First-principles data

tetragonal CuIr4 [I4/m] by DFT (PBEsol) => volume per atom 14 Å3/atom
tetragonal Au2MgSe4Si [I-42m] by r2SCAN0 => volume per atom 24 Å3/atom